DFT results

We ran r2SCAN+rVV10 on Sr2PtZnGe2 (P-6m2) (remark: the magnetic order is undecided) and found that its net magnetic moment is 0.00 μB per atom.